Computed values

Crystal & Space group & Method & Result \\
\hline
trigonal Li$_{2}$PbTeO$_{6}$ & #149 & HSE06 & calculated least direct gap 2.11 eV; calculated band gap with spin-orbit coupling 1.98 eV \\
hexagonal CaPtCu$_{4}$ & #187 & r2SCAN & shear modulus 48 GPa; Young's modulus 128 GPa \\